Computed values

Within r2SCAN with HSE06 band edges, interstitial H (H_i) in monoclinic Cs5BiMo4O16 [C2/c, No. 15] (defect formation energy minimized over growth conditions) is found to have a formation energy with the Fermi level at midgap of 0.38 eV. The (110) surface of monoclinic Cu2CdSiTe2S2 [C2, No. 5] (top layer a half layer of Cd, then S, from the bulk band edges) was studied in r2SCAN, where its electron affinity χ equals 4.12 eV. Cd vacancy in MgHgCd2S4 [I-42m] (in the growth that favours it most) was studied in r2SCAN+rVV10 with HSE06 band edges, where its E_f(q = -2, EF = E_VBM) equals 4.53 eV. A Si-on-N antisite (Si_N) in alpha-Si3N4 (at (0, 0, 0.29), Wyckoff 2a) was studied in HSE06 (remark: further charges may be stable), where its zero-phonon line energy E_ZPL for capture of a hole by the defect with charge -1 equals 4.30 eV, its reorganisation energy λ for hole capture by a centre of charge -1 equals 0.80 eV, its average phonon energy for hole capture in charge state -1 equals 88 meV, its lower bound on the HR factor for hole capture at charge -1 equals 9.1, its classical barrier height Eb for nonradiative h⁺ capture at q = -1 equals 3.84 eV and its emission maximum assuming radiative hole capture by a center of charge -1 equals 3.50 eV.